DFT results

According to r2SCAN, hexagonal Sc₂YAlO₆ (space group P6̄m2) (at 16 GPa) has an effective mass of electrons of 0.58 m0.
At the PBE level, rhombohedral Na₂TaNbO₆ (space group R3) shows an effective mass of electrons of 0.75 m0.
According to PBE, ZrGeO4 (space group P-421m) has an effective mass of electrons of 0.77 m0.
At the PBE level, Hf3ZrO8 (space group P-42m) (+0.5% uniaxial strain along [001]) shows an effective mass of electrons of 0.92 m0.
According to LDA, cubic HfO2 (space group Fm-3m) (at 3 GPa) has an effective mass of electrons of 0.78 m0.
According to LDA, tetragonal HO (space group P4₁2₁2) (remark: doubtful) has an effective mass of electrons of 2.24 m0.
According to PBEsol, Cs2Ni3P2I2 (space group Fmm2) has an effective mass of electrons of 0.77 m0.
According to r2SCAN, monoclinic AlInGa₄P₄As₂ (space group Cm) (-1% biaxial strain in the (100) plane) (remark: doubtful) has an effective mass of electrons of 0.31 m0.
At the GLLB-SC level, trigonal Al₃PAs₂ (space group P3m1) (+4.5% shear strain between [11-20] and [0001]) shows an effective mass of electrons of 0.35 m0.
At the PBEsol level, tetragonal gallium orthoniobate (space group P4̄m2) (remark: doubtful) shows an effective mass of electrons of 0.70 m0.
At the r2SCAN level, tetragonal SnSi₄Ge₅ (space group I4̄) (+2% uniaxial strain along [100], other dimensions held) (remark: doubtful) shows an effective mass of electrons of 0.27 m0.
According to PBE, monoclinic ScCu₂InO₄ (space group C2/m) (-3% biaxial strain in the (001) plane) has an effective mass of electrons of 0.53 m0.